Computed values

| Crystal | Space group | Method | Real part of the relative permittivity at 633 nm | ε2 at 633 nm |
|---|---|---|---|---|
| Zr₃C₂Bi | P6₃/mmc | r²SCAN | -6.3 | 15 |
| Ga₃Ni₂Sc₂ | C2/m | r²SCAN | 0.07 | 16 |
| YZrGa3 | Cmcm | r²SCAN | 2.4 | 16 |
| InCuTi₄N₂ | P6̄m2 | r²SCAN | 3.8 | 20 |
| Sc2CuZn | P4/mmm | r²SCAN | -0.20 | 11 |
| AgLa₂Si₃ | Fmmm | r²SCAN | 6.2 | 19 |
| Zr₂HfN₃ | Immm | r²SCAN | -15 | 2.1 |
| Mg3Zn2Ga2 | Immm | r²SCAN | -2.4 | 50 |